DFT results

LaNiGa₂ [Cmmm] / r2SCAN / net magnetic moment μ 0.00 μ_B/atom